First-principles data

[ωB97X-D3(BJ)] gaseous CrO(OH), name: hydroxooxochromium: zero-point energy correction = 0.424 eV
[ωB97X-D3(BJ)] gaseous IrO2H⁻, doublet, anion of: hydridodioxoiridium: zero-point energy correction = 0.318 eV